Formula, Space group, Case, Method, Remark, Result, measured
orthorhombic InAl₂B₃N₆, "Amm2, no. 38", -, PET-OMAD-S+D3(BJ) (machine-learned potential), -, wavenumber of the lowest-lying optical phonon at the Brillouin zone centre (negative if imaginary) -383.5 cm-1, -
hexagonal indium gallium aluminum oxide (In₂GaAlO₆), "P6̄m2, no. 187", -, GGA-PBEsol, -, wavenumber of the lowest-lying optical phonon at the Brillouin zone centre (negative if imaginary) 87.40 cm-1; one-third of the trace of the high-frequency dielectric tensor 4.232; static refractive index n(0) averaged over directions 2.057; signed birefringence (n_ε − n_ω) -0.022, -
cubic K₂CuAsCl₆, "Fm3̄m, no. 225", -, GGA-PBEsol, -, wavenumber of the lowest-lying optical phonon at the Brillouin zone centre (negative if imaginary) -43.98 cm-1, -
rhombohedral ordered Sc₀.₅In₀.₅N, "R3̄m, no. 166", at 8 gigapascals, GGA-PBE, -, wavenumber of the lowest-lying optical phonon at the Brillouin zone centre (negative if imaginary) 141.2 cm-1; one-third of the trace of the high-frequency dielectric tensor 8.947; static refractive index n(0) averaged over directions 2.991; signed birefringence (n_ε − n_ω) -0.082, -
cubic strontium hafnium lead oxide (Sr₂HfPbO₆), "Fm3̄m, no. 225", -, GGA-PBE, -, wavenumber of the lowest-lying optical phonon at the Brillouin zone centre (negative if imaginary) -177.8 cm-1, -
2H-germanium, -, +1.2% [112̄0]/[0001] shear strain, r²SCAN, -, wavenumber of the lowest-lying optical phonon at the Brillouin zone centre (negative if imaginary) 54.98 cm-1, -
CaBaZr2O6, Amm2, -, rigid-ion Morse (force field), -, wavenumber of the lowest-lying optical phonon at the Brillouin zone centre (negative if imaginary) 38.06 cm-1, -
rock-salt silver fluoride, -, [001] axis strained uniaxially by -1.2%, optB88-vdW, doubtful, wavenumber of the lowest-lying optical phonon at the Brillouin zone centre (negative if imaginary) 158.1 cm-1, -
NiP, P63/mmc, -, GGA-PBE, -, wavenumber of the lowest-lying optical phonon at the Brillouin zone centre (negative if imaginary) 101.3 cm-1, -
InN, F-43m, +3% biaxial strain in the (111) plane, PET-MAD-S 1.6 (machine-learned potential), -, wavenumber of the lowest-lying optical phonon at the Brillouin zone centre (negative if imaginary) 422.3 cm-1, -
rock-salt calcium oxide, "Fm3̄m, no. 225", ε_biax = +2% in the (001) plane, GGA-PBE, -, wavenumber of the lowest-lying optical phonon at the Brillouin zone centre (negative if imaginary) 211.0 cm-1; one-third of the trace of the high-frequency dielectric tensor 3.775, unstrained CaO (Fm-3m): electronic permittivity 3.4 (from n squared)
BiSbTe3, -, sheet, PET-OMAD-S+D3(BJ) (machine-learned potential), -, wavenumber of the lowest-lying optical phonon at the Brillouin zone centre (negative if imaginary) 42.50 cm-1, -
monoclinic tungsten molybdenum silicide (W₂MoSi₆), "C2/m, no. 12", -, GGA-PBEsol, -, wavenumber of the lowest-lying optical phonon at the Brillouin zone centre (negative if imaginary) 129.4 cm-1, -
wurtzite cadmium selenide, -, -, PBE+D3(BJ), -, wavenumber of the lowest-lying optical phonon at the Brillouin zone centre (negative if imaginary) 30.15 cm-1, -
hcp nickel, "P6₃/mmc, no. 194", -, ADP (force field), -, wavenumber of the lowest-lying optical phonon at the Brillouin zone centre (negative if imaginary) 142.7 cm-1, -
rhombohedral GeTiO₃, "R3̄, no. 148", -, GGA-PBEsol, -, wavenumber of the lowest-lying optical phonon at the Brillouin zone centre (negative if imaginary) 100.8 cm-1, -